LDA gives Si4TaZr5 in P4/m, No. 83 (under biaxial strain of +2.4% in the (001) plane) a density of states N(E) averaged over approximately EF ± 0.2 eV of 0.653 states/eV per atom.